Within HSE12s, MgAg2Cu [I4/mmm, No. 139] (biaxially strained by +2.4% in the (110) plane) (remark: doubtful) is found to have an E(ε) − E(0) of 8.224 meV/atom.

YSc5WO12 [P1, No. 1] (biaxially strained by -2% in the (001) plane) was studied in PBEsol, where its E(ε) − E(0) equals 8.708 meV/atom and its half-trace of the in-plane stress tensor (compression negative) equals -6.149 GPa.

Within PET-OMAD-S+D3(BJ) (machine-learned potential), In2GaTeSe2 [P3m1, No. 156] (+0.8% [11-20] uniaxial strain) is found to have an E(ε) − E(0) of 0.228 meV/atom and a σ (uniaxial, tension positive) of 0.390 GPa.

stannite-type Cu2ZnSnSe4 (biaxially strained by +2% in the (110) plane) was studied in GAM, where its E(ε) − E(0) equals 5.069 meV/atom and its half-trace of the in-plane stress tensor (compression negative) equals 1.650 GPa.

Mg3ZnO4 [Cmmm] (+3.6% biaxial strain in the (001) plane, other dimensions held) was studied in PBEsol, where its E(ε) − E(0) equals 27.13 meV/atom and its half-trace of the in-plane stress tensor (compression negative) equals 12.49 GPa.

Within mBEEF, GaAlAsSb [P3m1, No. 156] (biaxially strained by -1.2% in the (0001) plane) is found to have an E(ε) − E(0) of 4.112 meV/atom and a half-trace of the in-plane stress tensor (compression negative) of -2.388 GPa.

CsPSSe2 [Immm] (-0.8% uniaxial strain along [100]) was studied in r2SCAN, where its E(ε) − E(0) equals 0.183 meV/atom and its σ (uniaxial, tension positive) equals -0.219 GPa.

Rb2I2BrCl [Cm, No. 8] (shear strain of +1.12% between the [001] and [010] directions) was studied in PBEsol, where its E(ε) − E(0) equals 0.141 meV/atom and its τ equals 0.097 GPa.

Within MACE-MPA-0 (machine-learned potential), Sn2Ge3S2Se3 [R3m, No. 160] (ε = -2.25% along [0001], all other strain components zero) is found to have an E(ε) − E(0) of 0.838 meV/atom and a σ (uniaxial, tension positive) of -0.467 GPa.

AuPt2Zn [I-4m2] (-2% biaxial strain in the (001) plane) was studied in MACE-MPA-0 (machine-learned potential), where its E(ε) − E(0) equals 5.552 meV/atom and its half-trace of the in-plane stress tensor (compression negative) equals -2.995 GPa.

Within MACE-MPA-0 (machine-learned potential), rhombohedral perovskite LaCuO3 (+2.4% [11-20] uniaxial strain) is found to have an E(ε) − E(0) of 3.912 meV/atom and a σ (uniaxial, tension positive) of 3.951 GPa.

Within r2SCAN, rock-salt InN [Fm-3m, No. 225] (-1.5% [110] uniaxial strain) is found to have an E(ε) − E(0) of 2.639 meV/atom and a σ (uniaxial, tension positive) of -4.526 GPa.